First-principles data

- NH4NaMnP2O7·3H2O (Cc): r2SCAN+U electrons per atom (filled shells, Mn 3d) 5.2, band centre from the valence band top (filled shells, Mn 3d) -1.89 eV, electrons per atom (filled shells, P 3p) 1.1, band centre from the valence band top (filled shells, P 3p) -6.11 eV, electrons per atom (filled shells, O 2p) 5.1, band centre from the valence band top (filled shells, O 2p) -4.12 eV
- intermetallic LaAu4Sn6 (I-42m): r2SCAN electrons per atom (filled shells, La 5d) 2.0, band centre from the Fermi level (filled shells, La 5d) -2.80 eV, electrons per atom (filled shells, La 4f) 0.2, band centre from the Fermi level (filled shells, La 4f) -2.06 eV, electrons per atom (filled shells, Au 5d) 9.6, band centre from the Fermi level (filled shells, Au 5d) -5.21 eV
- NH4Fe(HPO3)2 (P63mc): r2SCAN+U+rVV10 electrons per atom (filled shells, N 2p) 4.2, band centre from the valence band top (filled shells, N 2p) -7.44 eV, electrons per atom (filled shells, H 1s) 0.6, band centre from the valence band top (filled shells, H 1s) -5.80 eV, electrons per atom (filled shells, Fe 3d) 5.6, band centre from the valence band top (filled shells, Fe 3d) -5.90 eV
- V2FePt2 (C2/m): r2SCAN electrons per atom (filled shells, V 3d) 3.9, band centre from the Fermi level (filled shells, V 3d) -2.10 eV, electrons per atom (filled shells, Fe 3d) 6.6, band centre from the Fermi level (filled shells, Fe 3d) -2.99 eV, electrons per atom (filled shells, Pt 5d) 8.9, band centre from the Fermi level (filled shells, Pt 5d) -4.23 eV
- GeH2K3NO3 (P-1): r2SCAN electrons per atom (filled shells, O 2p) 5.2, band centre from the valence band top (filled shells, O 2p) -1.02 eV, electrons per atom (filled shells, N 2p) 4.4, band centre from the valence band top (filled shells, N 2p) -3.64 eV, electrons per atom (filled shells, H 1s) 0.4, band centre from the valence band top (filled shells, H 1s) -6.02 eV
- Ba2Sc2Sb2As (I4/mmm): r2SCAN+rVV10 electrons per atom (filled shells, Ba 5p) 6.0, band centre from the Fermi level (filled shells, Ba 5p) -14.69 eV, electrons per atom (filled shells, Sc 3d) 1.8, band centre from the Fermi level (filled shells, Sc 3d) -2.76 eV, electrons per atom (filled shells, Sb 5s) 1.7, band centre from the Fermi level (filled shells, Sb 5s) -9.50 eV
- Br9C2Er5 (P2_1/c): r2SCAN+rVV10 electrons per atom (filled shells, Er 5d) 1.9, electrons per atom (filled shells, C 2p) 3.3, electrons per atom (filled shells, Br 4p) 5.3, band centre from the valence band top (filled shells, Br 4p) -3.73 eV
- intermetallic Pd2PtGa (P4/mmm): r2SCAN electrons per atom (filled shells, Pd 4d) 9.2, band centre from the Fermi level (filled shells, Pd 4d) -2.84 eV, electrons per atom (filled shells, Pt 5d) 9.0, band centre from the Fermi level (filled shells, Pt 5d) -3.04 eV, electrons per atom (filled shells, Ga 4s) 1.2, band centre from the Fermi level (filled shells, Ga 4s) -6.54 eV
- Cu(NH3)2CO3 (P2_1/c): r2SCAN+U+rVV10 electrons per atom (filled shells, N 2p) 4.4, band centre from the valence band top (filled shells, N 2p) -5.72 eV, electrons per atom (filled shells, H 1s) 0.4, band centre from the valence band top (filled shells, H 1s) -6.99 eV
- CsCuCdF6 (cesium copper cadmium fluoride) (Imma): r2SCAN electrons per atom (filled shells, F 2p) 5.7, band centre from the valence band top (filled shells, F 2p) -2.28 eV
- MgCdCr4Se8 (magnesium cadmium chromium selenide) (F-43m): r2SCAN electrons per atom (filled shells, Cd 4d) 10, band centre from the valence band top (filled shells, Cd 4d) -8.39 eV, electrons per atom (filled shells, Cr 3d) 4.7, band centre from the valence band top (filled shells, Cr 3d) -2.02 eV, electrons per atom (filled shells, Se 4p) 4.8, band centre from the valence band top (filled shells, Se 4p) -2.63 eV
- AsOPdY (P4/nmm): r2SCAN electrons per atom (filled shells, As 4p) 3.6, band centre from the Fermi level (filled shells, As 4p) -3.87 eV, electrons per atom (filled shells, O 2p) 4.9, band centre from the Fermi level (filled shells, O 2p) -4.62 eV
- ZnIn2CrCl6 (zinc indium chromium chloride) (Cm): r2SCAN+U+rVV10 electrons per atom (filled shells, Zn 3d) 10, band centre from the valence band top (filled shells, Zn 3d) -7.09 eV, electrons per atom (filled shells, In 5s) 1.9, band centre from the valence band top (filled shells, In 5s) -2.43 eV, electrons per atom (filled shells, In 5p) 0.8, electrons per atom (filled shells, Cr 3d) 4.6
- intermetallic La3Pd2Cu (P4/mmm): r2SCAN electrons per atom (filled shells, La 5d) 2.2, band centre from the Fermi level (filled shells, La 5d) -2.17 eV, electrons per atom (filled shells, La 4f) 0.2, band centre from the Fermi level (filled shells, La 4f) -1.93 eV, electrons per atom (filled shells, Pd 4d) 9.2, band centre from the Fermi level (filled shells, Pd 4d) -3.27 eV
- Ge2Ni3Pd3Si (P-62m): r2SCAN electrons per atom (filled shells, Ni 3d) 8.9, band centre from the Fermi level (filled shells, Ni 3d) -1.96 eV, electrons per atom (filled shells, Pd 4d) 9.3, band centre from the Fermi level (filled shells, Pd 4d) -3.62 eV, electrons per atom (filled shells, Ge 4s) 1.4, band centre from the Fermi level (filled shells, Ge 4s) -9.62 eV
- intermetallic PdCu2Au2 (Cmc2_1): r2SCAN electrons per atom (filled shells, Pd 4d) 9.5, band centre from the Fermi level (filled shells, Pd 4d) -2.39 eV, electrons per atom (filled shells, Cu 3d) 9.8, band centre from the Fermi level (filled shells, Cu 3d) -2.29 eV, electrons per atom (filled shells, Au 5d) 9.7, band centre from the Fermi level (filled shells, Au 5d) -4.54 eV
- intermetallic La2Pt4In3Sn (P-4m2): r2SCAN electrons per atom (filled shells, La 5d) 1.9, band centre from the Fermi level (filled shells, La 5d) -2.49 eV, electrons per atom (filled shells, La 4f) 0.2, band centre from the Fermi level (filled shells, La 4f) -1.83 eV, electrons per atom (filled shells, Pt 5d) 9.0, band centre from the Fermi level (filled shells, Pt 5d) -3.27 eV
- C4H2Cl2O3 (P-1): r2SCAN+rVV10 electrons per atom (filled shells, C 2p) 2.2, band centre from the valence band top (filled shells, C 2p) -5.49 eV, electrons per atom (filled shells, H 1s) 0.5, band centre from the valence band top (filled shells, H 1s) -5.46 eV, electrons per atom (filled shells, O 2p) 4.5, band centre from the valence band top (filled shells, O 2p) -3.50 eV
- BaNO2Ta (P4/mmm): r2SCAN electrons per atom (filled shells, Ba 5p) 5.9, band centre from the valence band top (filled shells, Ba 5p) -11.67 eV, electrons per atom (filled shells, Ta 5d) 2.5, band centre from the valence band top (filled shells, Ta 5d) -4.37 eV, electrons per atom (filled shells, O 2p) 5.0, band centre from the valence band top (filled shells, O 2p) -4.23 eV
- As4S3Sc8 (C2/m): r2SCAN electrons per atom (filled shells, S 3p) 4.8, band centre from the Fermi level (filled shells, S 3p) -5.26 eV
- BaCdS2 (barium cadmium sulfide) (Pnma): r2SCAN+rVV10 electrons per atom (filled shells, Ba 5p) 6.0, band centre from the valence band top (filled shells, Ba 5p) -11.95 eV, electrons per atom (filled shells, Cd 4d) 10, band centre from the valence band top (filled shells, Cd 4d) -7.77 eV, electrons per atom (filled shells, S 3p) 5.3, band centre from the valence band top (filled shells, S 3p) -1.64 eV
- WSb2O6 (P21): r2SCAN electrons per atom (filled shells, W 5d) 3.1, band centre from the valence band top (filled shells, W 5d) -5.01 eV, electrons per atom (filled shells, Sb 5s) 1.6, band centre from the valence band top (filled shells, Sb 5s) -5.80 eV, electrons per atom (filled shells, Sb 5p) 1.5, band centre from the valence band top (filled shells, Sb 5p) -3.52 eV
- NaLi4Pa3Se8 (sodium lithium protactinium selenide) (R-3m): r2SCAN electrons per atom (filled shells, Pa 6d) 2.4, electrons per atom (filled shells, Pa 5f) 1.9, band centre from the Fermi level (filled shells, Pa 5f) -1.10 eV, electrons per atom (filled shells, Se 4p) 4.7, band centre from the Fermi level (filled shells, Se 4p) -3.48 eV
- thortveitite-type As2Cu2O7: r2SCAN electrons per atom (filled shells, O 2p) 5.0, band centre from the valence band top (filled shells, O 2p) -3.49 eV
- CuNi3O4 (copper nickel oxide) (Cmmm): r2SCAN+U electrons per atom (filled shells, Cu 3d) 9.3, band centre from the valence band top (filled shells, Cu 3d) -4.21 eV, electrons per atom (filled shells, Ni 3d) 8.2, band centre from the valence band top (filled shells, Ni 3d) -3.58 eV, electrons per atom (filled shells, O 2p) 5.2, band centre from the valence band top (filled shells, O 2p) -4.11 eV
- MgZnSe2 (magnesium zinc selenide) (Pna2_1): r2SCAN+rVV10 electrons per atom (filled shells, Zn 3d) 10, band centre from the valence band top (filled shells, Zn 3d) -5.98 eV, electrons per atom (filled shells, Se 4p) 5.3, band centre from the valence band top (filled shells, Se 4p) -1.91 eV
- K3Ac3US8 (potassium actinium uranium sulfide) (R-3m): r2SCAN+rVV10 electrons per atom (filled shells, U 5f) 2.9, band centre from the valence band top (filled shells, U 5f) -0.71 eV, electrons per atom (filled shells, S 3p) 4.7, band centre from the valence band top (filled shells, S 3p) -2.45 eV
- GdCl3 (gadolinium chloride) (Cmcm): r2SCAN+rVV10 electrons per atom (filled shells, Gd 5d) 1.6, electrons per atom (filled shells, Gd 4f) 7.1, band centre from the valence band top (filled shells, Gd 4f) -3.68 eV, electrons per atom (filled shells, Cl 3p) 5.4, band centre from the valence band top (filled shells, Cl 3p) -1.81 eV
- intermetallic Y3VCo8 (R3m): r2SCAN electrons per atom (filled shells, Y 4d) 2.4, band centre from the Fermi level (filled shells, Y 4d) -2.41 eV, electrons per atom (filled shells, V 3d) 3.9, band centre from the Fermi level (filled shells, V 3d) -2.30 eV, electrons per atom (filled shells, Co 3d) 7.8, band centre from the Fermi level (filled shells, Co 3d) -2.56 eV
- Ag2MoO2F4 (C2/m): r2SCAN+rVV10 electrons per atom (filled shells, Ag 4d) 9.9, band centre from the valence band top (filled shells, Ag 4d) -1.52 eV, electrons per atom (filled shells, Mo 4d) 3.2, band centre from the valence band top (filled shells, Mo 4d) -5.68 eV, electrons per atom (filled shells, O 2p) 4.8, band centre from the valence band top (filled shells, O 2p) -2.94 eV
- intermetallic Cu12AuGa3 (P4/mmm): r2SCAN electrons per atom (filled shells, Ga 4p) 2.8, band centre from the Fermi level (filled shells, Ga 4p) -4.15 eV
- intermetallic La3IrPt2 (C2/m): r2SCAN electrons per atom (filled shells, La 5d) 2.1, band centre from the Fermi level (filled shells, La 5d) -2.69 eV, electrons per atom (filled shells, La 4f) 0.2, band centre from the Fermi level (filled shells, La 4f) -2.53 eV, electrons per atom (filled shells, Ir 5d) 8.0, band centre from the Fermi level (filled shells, Ir 5d) -2.46 eV